According to r²SCAN, AlAs₄B₃ in R3m, No. 160 (uniaxial [11̄00] strain of +3%, laterally clamped) has an E(ε) − E(0) of 9.953 meV per atom and a uniaxial stress (+ tensile, − compressive) of 6.553 GPa. According to PET-OMat-S (machine-learned potential), AgMg₄Pt₂ in R3̄m, No. 166 (biaxially strained by -2.4% in the (0001) plane) has an E(ε) − E(0) of 10.34 meV per atom and a mean biaxial stress (tension positive) of -3.736 GPa. According to PET-OMAD-S+D3(BJ) (machine-learned potential), 4H-GaSe (uniaxial [11̄00] strain of +2.4%, laterally clamped) has an E(ε) − E(0) of 3.852 meV per atom and a uniaxial stress (+ tensile, − compressive) of 2.189 GPa. According to PET-OMat-S (machine-learned potential), CuInSnTeSe3 in P1 (+2.4% uniaxial strain along [010]) has an E(ε) − E(0) of 1.372 meV per atom and a uniaxial stress (+ tensile, − compressive) of 0.636 GPa.